Calculated properties

r2SCAN + one-dimensional multiphonon theory with HSE06 coupling gives interstitial C (C_i) in monoclinic hafnium oxide (total spin moment of 1 μB in the +1 charge state and 0 μB in the 0 charge state) (remark: near or past the s-wave limit, so it only shows fast capture; such values missed their lab check badly, and real capture can be far faster) an electron capture cross-section σn at room temperature via direct multiphonon emission, defect charge q = +1 before capture of 4.3e-14 cm².